Calculations on ScLaNi4 in F-43m with PET-OMat-S (machine-learned potential) yield a formation energy from the elements of -0.37 eV atom⁻¹.
With r2SCAN meta-GGA, we obtain for AgO2Sr in C2/m (uniaxial ε_[001] = +2.4%, ε⊥ = 0) (remark: doubtful) an average ε∞ of 8.968 and a zero-frequency electronic refractive index (directional average) of 2.995.
Calculations on In6PSb5 in C222 (at 2 GPa) with PET-OMat-S (machine-learned potential) yield a min. optical phonon freq. at Γ (imag. as negative) of 31.91 1/cm.
Calculations on Al2NP in P3m1 with WC yield a calculated energy gap of 0.00 eV.
Calculations on CdK2O4Zr in I-4 with r2SCAN meta-GGA yield an electron effective mass m* of 0.58 mₑ.
With r2SCAN meta-GGA, we obtain for CsRbLi2Zn2O4 in C222 (-1% uniaxial strain along [001]) a lattice parameter a of 5.000 angstrom, a b lattice parameter of 11.78 angstrom, a unit-cell parameter c of 4.940 angstrom, a ρ_calc of 4.876 g/cm3, a mean nearest-neighbour distance of 2.227 angstrom and a minimum distance from Cs to its nearest neighbors of 3.188 angstrom.
Calculations on CsCl-type InRh (under biaxial strain of -3% in the (001) plane, other dimensions fixed) with DFT (PBEsol) yield a calculated energy gap of 0.00 eV.
Calculations on BC3Y2 in Imm2 with r2SCAN meta-GGA yield a mean bond length at the C site for 3-fold coordination of 1.703 angstrom.
Calculations on Cr2O6Sr3 in I4/mmm with DFT (PBEsol) yield a c44 of 55.64 GPa, a maximum local spin moment of 2.238 Bohr magnetons, a polycrystalline Poisson's ratio ν (Hill average) of 0.257, a polycrystalline longitudinal sound velocity of 6.346 km s⁻¹, a polycrystalline transverse sound velocity of 3.627 km s⁻¹ and a θD^el of 507.7 K.
Calculations on TaZn2Al in P4/mmm with r2SCAN+SOC yield a formation energy from the elements of -0.20 eV atom⁻¹.
Calculations on As2BaCu4 in Cmmm (pressure: 10 GPa) with r2SCAN meta-GGA yield a largest Cu–ligand distance in the first coordination shell of 2.822 angstrom and a volume strain εV of -10.64 %.
With r2SCAN+rVV10, we obtain for Ni5GeSi in P4/mmm a formation energy from the elements of -0.33 eV atom⁻¹.
With r2SCAN meta-GGA, we obtain for Mg3Ir2RhIn3 in P-62m a density of electronic states g(E) within roughly 0.2 eV on either side of the Fermi level of 0.439 states/eV per atom.
Calculations on ordered HfPtSe3.5Te0.5 in P3m1 with r2SCAN+rVV10 yield a cell volume per atom of 24.1 Å3/atom.
Calculations on Ge2Sn2S3Se in R3m (+3.38% shear strain between [1-100] and [0001]) with rev-vdW-DF2 (remark: without LO-TO splitting) yield a highest phonon wavenumber at q = 0 (without LO–TO splitting) of 243 1/cm.
Calculations on AgGa2AsS2 in I-4m2 (at 1 GPa) with DFT (PBEsol) yield a cell volume per atom of 21.3 Å3/atom.